Simulation summary

formerly bare GaN(10-10) after exchanging 2.0 N per nm² for Br at 3 Br per N, 0.99 nm² cell / r2SCAN+rVV10 (remark: from a provisional projection) / mean ICOHP of the intact back bonds to N before the modification (surface Ga bonded to 1 Br of the added atoms) -6.27 eV / mean ICOHP of the intact back bonds to N after the modification (surface Ga bonded to 1 Br of the added atoms) -5.77 eV